Simulation summary

hydroxylated (101) surface of α-cristobalite SiO$_{2}$, 4.9 OH nm⁻², all single silanols, reaction O-MoCl4* + AlHMe2 → O-MoHCl3* + AlMe2Cl (ligand swap with a co-reactant; following O-H* + MoCl5 → O-MoCl4* + HCl; the grafted Mo is bonded to one O of the surface), 1.63 nm² surface cell
functional: HSE06-D3(BJ)//r2SCAN+rVV10
remark: not checked against measurements; a lower path may exist
activation energy from the adsorbed state: 0.05 eV
relative energy of the transition state (zero = separated reactants): -1.75 eV
reverse activation energy from the adsorbed products: 0.33 eV
max(E$_{j}$ − E$_{i}$) over all states i and later states j of the reaction path, including the desorbed state: 1.17 eV

clean stepped Si(001)-2×1 with rebonded SB steps, reaction Si3H8(g) → SiH(SiH3)2* + H* (dissociative adsorption) at two neighbouring rebonded atoms at a step's foot (bare Si and bare Si), 4.73 nm² surface cell
functional: rev-vdW-DF2//r2SCAN+rVV10
remark: r2SCAN+rVV10 missed its lab check on barriers; other bonds change too; the steps were kept buckled, though a level form with spins is lower in some methods
activation energy from the adsorbed state: 0.17 eV
relative energy of the transition state (zero = separated reactants): -0.69 eV
E$_{a}$,overall (largest energy increase from any state to a later one): 0.17 eV